{"compound": "regular O atom (as a self-trapping site) near the interface of amorphous HfO2 on amorphous SiO2", "system": "d = 0.6 Å from interface 2 into a-HfO2, first shell 1 Hf / 1 Si", "method": "hybrid DFT (HSE06)", "remark": "one site in one model; the glass itself may hold the carrier; this method missed its lab check; includes rebonding", "vertical CTL (+1 → 0) referenced to the VBM of a-HfO2 [eV]": 1.79, "reorganization energy in the final charge state, q = +1 → 0 [eV]": 1.58, "mass-weighted displacement ΔQ between charge states +1 and 0 [amu^½ Å]": 8.0}